Benchmark for Sc(NO3)2(OH)·3H2O (P-1)

Density
- calculated, r2SCAN+rVV10: 2.11 g/cm³
- experiment: 1.889 g/cm³ (triclinic)